First-principles data

Within rev-vdW-DF2, CH3CO* + O* -> CH2CO* + OH* on Ir (111) (remark: not checked against measurements) is found to have an energy of reaction with all species adsorbed separately of 0.49 eV.
The reaction OH* + PhPO3H2 → C6H6O3P* + H2O (PhPO3H2 = phenylphosphonic acid) on amorphous SiO2 with 4.1 OH per 100 Å² of surface (A = 1.45 nm² per cell) was studied in HSE06-D3(BJ)//r2SCAN+rVV10 (remark: not checked against measurements; one patch of a glass that a learned potential made; the slab has a lower form), where its reaction energy from the separated reactants to the adsorbed products equals -1.41 eV, its overall reaction energy, separated reactants to separated products equals -0.76 eV, its reaction energy from the separated reactants to the separated products, with the surface annealed equals -1.06 eV and its by-product desorption energy equals 0.65 eV.